First-principles data

| Compound | Symmetry | System | Method | Remark | Result |
|---|---|---|---|---|---|
| Sc2Os3Ge | R-3m, rhombohedral | - | r2SCAN meta-GGA | - | bulk modulus K 208 GPa |
| Li2FeRhO4 | Imma, orthorhombic | - | r2SCAN+U | - | magnetic moment 0.0 μB per atom |
| AgAuAs2Te2 | P2_1, monoclinic | - | Boltzmann equation in r2SCAN+rVV10 | without scattering by electrons | lattice thermal conductivity anisotropy ratio κ_max/κ_min at room temperature (BTE, r2SCAN) 5.51; κ_lat along the lowest-conductivity axis (T = 300 K, BTE, r²SCAN) 0.34 W m-1 K-1; κ_l,avg (300 K, phonon BTE, r2SCAN) 1.27 W m-1 K-1 |
| CsHf3Bi4Sb | P3m1 | - | r2SCAN meta-GGA | - | D_calc 8.85 g/cm3; E_hull (compound itself excluded from the hull) 51 meV/atom; cohesive energy (E_coh) 3.84 eV atom⁻¹; total DOS at the Fermi energy 0.50 per eV per atom |
| BaCaMgWN4 | P-1 | - | r2SCAN meta-GGA | - | aa component of the lattice thermal conductivity tensor at room temperature (BTE with r2SCAN force constants) 5.38 W m-1 K-1; lattice thermal conductivity along the b axis at room temperature (BTE, r2SCAN) 4.70 W m-1 K-1; lattice thermal conductivity along [001] at room temperature obtained by solving the BTE with r2SCAN force constants 3.24 W m-1 K-1; Λ at κ_cum/κ_L = 0.5 (r2SCAN phonon BTE, 300 K) 39.3 nm; Tr(κ_L)/3 of the isotopically pure material at room temperature (BTE, r2SCAN functional) 4.39 W m-1 K-1; four-phonon contribution to the total scattering rate of heat-carrying phonons at room temperature (BTE, r2SCAN) 6.1 % |
| NiAs-type PtPb(10-10) surface | - | - | r2SCAN meta-GGA | - | E_surf 0.7 J m⁻² |
| PaNiC2 | P4/nmm, tetragonal | - | r2SCAN, at 300 K with vibrations | - | V(300 K) from r2SCAN with phonon contributions 11.73 Å3/atom |
| Ca4(O2)F6 | C2/m, monoclinic | - | r2SCAN+rVV10 | - | E_f -3.8 eV atom⁻¹ |
| Pt2Ag5H4 | I4/mmm, tetragonal | - | r2SCAN+D4 | - | D_calc 11.22 g/cm3; E_hull (compound itself excluded from the hull) 132 meV/atom; total DOS at the Fermi energy 0.19 per eV per atom |
| CsSnBi | Imm2, orthorhombic | temperature: 300 | Boltzmann equation in PET-MAD, on a structure that the potential relaxed and DFT didn't | - | average fractional linewidth Γ/ω at room temperature from the phonon BTE with an ML potential 11.34 % |
| KNaNb2Se4 | P-3m1, trigonal | - | r2SCAN+rVV10 | - | magnetic moment 0.0 μB per atom |
| Er3AsSeS | Imm2, orthorhombic | - | r2SCAN+rVV10 | - | bulk modulus K 97 GPa |
| Zn4B6O13(110) surface | I-43m, cubic | - | r2SCAN meta-GGA | may be polar | E_surf 1.6 J m⁻² |
| La2CuSbSe5 | Pnma | - | r2SCAN+rVV10 | - | E_f -1.4 eV atom⁻¹ |
| NaLiMgAlBTe5 | C222_1, orthorhombic | - | B3LYP, of the electrons alone, at long wavelengths | - | birefringence 0.083; RI 2.353 |
| RbBiO2 | C2/c, monoclinic | - | QSGW with the vertex | - | bandgap E_g (QSGW + vertex) 4.30 eV; E_g^dir (QSGW + vertex) 4.30 eV |